Calculated properties

Task: estimate the GGA-PBEsol result for CoRu2 (P-3m1).
Answer: net magnetic moment 0.31 μB per atom

Task: estimate the TPSS result for Mg2Cu3O5 (I-4m2).
Answer: net magnetic moment 0.15 μB per atom

Q: What does GGA-PBEsol give for MnZnTe2 (R-3m) (+2.4% uniaxial strain along [0001], other dimensions held)?
A: The net magnetic moment is 0.95 μB per atom.

Task: estimate the r²SCAN result for Ta3NbCr2N6 (Pm) (spins ferromagnetic).
Answer: net magnetic moment 0.23 μB per atom